Simulation summary

Calculations on V_O–Ta_Hf in HZO (Pc) (polar orthorhombic phase, Hf and Zr in alternate (001) planes, charge -1, on the O site with 2 Hf at 2.12 to 2.24 Å and 2 Zr at 2.15 to 2.26 Å, atom: Ta with 6 O at 1.96 to 2.63 Å, part of the defect) with PBEsol ΔSCF on r²SCAN geometries (remark: such values missed their lab check, which had only other elements; the frozen core may make Ta's shifts 10 to 20% too large) yield a Ta 4f binding energy minus that of tantalum substituting for hafnium in charge state +1 of -2.57 eV.

Calculations on an oxygen vacancy (V_O) in the vicinity of the β-Ga₂O₃(010)/amorphous SiO₂ interface (at a depth of 5.8 Å in amorphous SiO₂ from interface 1, 2-fold coordinated by Si) with HSE06 (remark: one site in one model; this method missed its lab check) yield an isotropic hyperfine coupling constant A_iso of the 29Si nucleus with the most spin density, charge state +1 of -1108.0 MHz.